Computed values

AuGaAl (P4mm), (110) surface, 12.9 Å film
functional: optB88-vdW
D(E) averaged from about 0.2 eV below to about 0.2 eV above EF: 0.324 states/eV per atom

orthorhombic VTa4C5 (Immm), (0 1 0)-oriented surface, 8.8 Å thick film
functional: PBEsol
vacuum work function: 3.74 eV

orthorhombic Si2P2O (Cmc2_1)
functional: LDA
reciprocal of the direction-averaged inverse hole effective mass: 0.877 m0

hexagonal W2TiCN2 (P-6m2)
functional: PBEsol
C33: 868.8 GPa
C44: 251.8 GPa
ν (Hill average): 0.204
longitudinal wave velocity of the polycrystalline aggregate: 7.546 km s⁻¹
aggregate shear-wave velocity VS: 4.600 km s⁻¹
Debye characteristic temperature from elastic data: 704.0 K

orthorhombic Ta2AsP (Imm2), neutral P vacancy, 36-site supercell
functional: PBE
D(E) averaged from about 0.4 eV below to about 0.4 eV above EF: 0.298 states/eV per atom

δ1-molybdenum mononitride
functional: PBE
D(E) averaged from about 0.2 eV below to about 0.2 eV above EF: 0.559 states/eV per atom
mean carrier speed at the Fermi energy: 6.159 10⁵ m/s

ZrTiN2 (P3m1)
functional: PBE
D(E) averaged from about 0.4 eV below to about 0.4 eV above EF: 0.311 states/eV per atom

orthorhombic GeSiO4 (Cmmm), neutral Si vacancy, vs. pure elements, 24 atoms/cell
functional: r²SCAN+rVV10
formation energy E_f: 15.36 eV

wurtzite aluminum antimonide, (11-20)-oriented surface, 13.0 Å thick film
functional: PBEsol
CBM depth below vacuum: 3.95 eV
experiment: AlSb (zincblende, F-43m): electron affinity 3.65 eV

orthorhombic TaPb2ScO6 (Pmm2)
functional: PBEsol
lattice parameter a: 4.007 Å
b: 8.103 Å
c-axis length: 4.172 Å

trigonal Sn2CuAu (P3m1)
functional: PBE+D3
D(E) averaged from about 0.4 eV below to about 0.4 eV above EF: 0.340 states/eV per atom

orthorhombic SrTe2O6 (Cmcm)
functional: r²SCAN
E_form: -1.62 eV/atom